Simulation summary

With r2SCAN+rVV10, we obtain for the etch step (*O)3SiF + HF(g) + iPrOH(g) → (*O)2SiF2 + *OH + CH3(CH(CH3)(OH))(g) (HF breaking the Si-O back bond, with iPrOH as the proton's relay) on α-cristobalite SiO2(101) at a single-silanol coverage of 4.9 groups/nm² (1.63 nm² cell) a Si-F distance at the transition state (a bond that the reaction forms) of 1.73 Å, a O-H distance at the transition state (a bond that the reaction forms, shorter of two) of 0.99 Å, a O-H distance at the transition state (a bond that the reaction forms, longer of two) of 1.65 Å, a fluorine–hydrogen separation in the transition state for the bond that breaks of 1.66 Å, an oxygen–hydrogen separation in the transition state for the bond that breaks of 1.03 Å and a silicon–oxygen separation in the transition state for the bond that breaks of 1.79 Å.